SrAs₂O₆ (P3̄1m) by r²SCAN => lattice thermal conductivity in its best direction at 300 K by the Boltzmann equation in r2SCAN 16.30 W/(m K)
ZnMgCaAs₂ (P3m1), temperature: 300 by r²SCAN => lattice thermal conductivity in its best direction at 300 K by the Boltzmann equation in r2SCAN 4.85 W/(m K), mean lattice thermal conductivity with one isotope of each element at 300 K by the Boltzmann equation in r2SCAN 4.41 W/(m K), share of the heat-carrying phonons' scattering that is by four-phonon collisions at 300 K by the Boltzmann equation in r2SCAN 9.8 %, free path beyond which half of the heat is carried at 300 K by the Boltzmann equation in r2SCAN 20.1 nm, lattice thermal conductivity along a at 300 K by the Boltzmann equation in r2SCAN 4.85 W/(m K), lattice thermal conductivity along b at 300 K by the Boltzmann equation in r2SCAN 4.85 W/(m K)